First-principles data

[LAK ΔSCF on r²SCAN geometries] amorphous oxide with a metal composition of In:Ga:Zn = 1:2:1, O atom (of those within 4 Å) whose 1s level changes most at an O vacancy holding two H (charge 0) (remark: not checked against measurements; a learned potential made the glass; some sites include a lasting rearrangement of the glass): average O 1s binding energy shift of 8 sites with respect to the O average in the defect-free film = -0.34 eV, Eb(O 1s, lowest of 8 sites) − Eb(O 1s, defect-free film mean) = -0.83 eV, O 1s BE shift vs. the defect-free film's O mean (highest of 8 sites) = 0.27 eV, O 1s binding energy shift scatter (1σ, 8 sites) = 0.41 eV
[LAK ΔSCF on r²SCAN geometries] a-InGaO (In:Ga = 1:2), O atom (neighbours Ga at 1.78 Å (which has 4 O), In at 2.14 Å (4 O), In at 2.16 Å (6 O); 2.72 Å from the defect) at an O vacancy holding one H (charge -1; as H on metal; the missing O was bonded to 3 Ga; nearest metals Ga at 1.6 Å, In at 2.2 Å, Ga at 2.3 Å, Ga at 2.9 Å and Ga at 3.4 Å) (remark: not checked against measurements; a learned potential made the glass; metals trap two of the electrons, and in HSE06 such forms are almost never as stable as charge +1; without the cell's charged background, about 0.2 eV higher per unit of positive charge): O 1s core-level binding energy shift relative to the O average in the defect-free film = -0.96 eV
[HSE06 ΔSCF on r²SCAN geometries] a-InZnO (In:Zn = 2:1), O atom (of a hydroxyl; neighbours In at 2.11 Å (which has 5 O), In at 2.28 Å (6 O); H at 0.994 Å; 0.99 Å from the defect) at interstitial H (charge +1; as a hydroxyl; nearest metals Zn at 2.5 Å, In at 2.6 Å, In at 2.6 Å, Zn at 2.7 Å and In at 2.8 Å) (remark: a learned potential made the glass; without the cell's charged background, about 0.2 eV higher per unit of positive charge): O 1s core-level binding energy shift relative to the O average in the defect-free film = 1.18 eV
[HSE06 ΔSCF on r²SCAN geometries] amorphous oxide with a metal composition of In:Ga:Zn = 3:1:1, O atom (of a hydroxyl; neighbours Zn at 1.98 Å (which has 4 O), In at 2.10 Å (5 O); H at 0.973 Å; 0.97 Å from the defect) at interstitial H (charge +1; as a hydroxyl; nearest metals Zn at 2.4 Å, In at 2.6 Å, In at 2.7 Å, In at 2.8 Å and In at 3.4 Å) (remark: a learned potential made the glass; without the cell's charged background, about 0.2 eV higher per unit of positive charge): O 1s core-level binding energy shift relative to the O average in the defect-free film = 1.58 eV
[PBEsol ΔSCF on r²SCAN geometries] ordered Hf0.5Zr0.5O2 (Pc), Sc_{Hf}-V_{O}, polar orthorhombic phase, Hf and Zr in alternate (001) planes, charge +1, on the O site with 2 Hf at 2.04 to 2.13 Å and 1 Zr at 2.17 Å, atom: O with 1 Hf at 2.05 Å, 1 Sc at 2.13 Å and 1 Zr at 2.18 Å, 2.1 Å from the defect (remark: such values missed their lab check): O 1s binding energy shift with respect to the corresponding site in the pristine bulk = 0.10 eV, ΔEB(O 1s) relative to the perfect-crystal O site average = -0.12 eV
[HSE06 ΔSCF] simulation model 2 of a non-crystalline SiO2 layer over non-crystalline InGaZnO4, O atom (bonded to 1 Si at 1.60 Å and 1 In at 2.15 Å with an angle of 130°; 4.0 Å from the defect's centre; 0.5 Å into the amorphous SiO2 from the interface) at an O vacancy with 2 N in place of 2 O beside it (charge 0; 1.3 Å into the amorphous InGaZnO4 from the interface) in a stack (remark: atoms' shifts narrowly missed their lab check; one small model of the interface; includes a wider rearrangement of the stack; atoms move off their sites): XPS binding-energy shift of O 1s from the same atom's defect-free value = 0.48 eV
[LAK ΔSCF on r²SCAN geometries] amorphous oxide with a metal composition of In:Ga:Zn = 2:1:2, O atom (neighbours Zn at 2.09 Å (which has 4 O), In at 2.22 Å (5 O), In at 2.23 Å (5 O), In at 2.34 Å (7 O)), quenched structure 5, no defects (remark: not checked against measurements; a learned potential made the glass): O 1s core-level binding energy shift relative to the O average in the defect-free film = 0.00 eV
[HSE06 ΔSCF] nitrided Si(001)/SiO2 stack, O atom (bonded to 2 Si at 1.59 to 1.71 Å with an angle of 144°; 3.0 Å from the defect's centre; 1.6 Å into the amorphous SiO2 from the interface) at a regular Si-Si bond with added N (charge -1; 1.0 Å into the Si from the interface) in a stack (remark: atoms' shifts narrowly missed their lab check; one small model of the interface): ΔEB(O 1s) referenced to the average line position inside the a-SiO2 layer without the defect = -1.84 eV